Calculated properties

hexagonal TaN (P-62m), I interstitial, another low site, I takes a site of N and pushes that atom out, I next to 5 Ta and 5 N, host Ta/N displaced off the lattice sites, 0.41 Å from the nearest ideal N site by r²SCAN -> shortest I-Ta interatomic distance 2.38 Å, shortest I-N interatomic distance 2.63 Å, distance from I to the nearest Ta vacancy 1.6 Å